We ran r2SCAN+rVV10 on Y₅Bi₄S (I4/m) and found that its ρ × λ (worst axis) is 37.9 ×10⁻¹⁶ Ω m².

When Ca₂LaAu₆ (P6/mmm) is calculated with r2SCAN, the average atomic basin volume of calcium from Bader analysis is 14.0 Å3, the average atomic basin volume of lanthanum from Bader analysis is 21.1 Å3 and the average atomic basin volume of gold from Bader analysis is 26.8 Å3.

When Tl₂CO₃ (C2/m) is calculated with r2SCAN+rVV10, the pressure derivative of the band gap is -112 meV/GPa, the theoretical dE_g/d ln V is 2.78 eV, the theoretical aV (lowest direct gap) is 2.07 eV and the bulk modulus B is 24.8 GPa.

We ran r2SCAN+rVV10 on BaCaIrGa (R3m) and found that its plasma frequency ωp is 2.26 eV, its square root of the mean-square Fermi velocity is 3.21 ×10⁵ m/s, its ρλ is 34.3 ×10⁻¹⁶ Ω m², its smallest principal plasma frequency is 2.21 eV, its maximum Drude plasma frequency is 2.28 eV and its ρλ product along the best axis is 33.4 ×10⁻¹⁶ Ω m².